DFT results

[r2SCAN+rVV10] Mo3S6Se2W in Cm, no. 8 (remark: doubtful): mean electron effective mass = 0.59 m_e
[HSE06] BaCl2 in Pnma, no. 62, (100) in-plane biaxial strain of -0.75%: computed band gap = 6.22 eV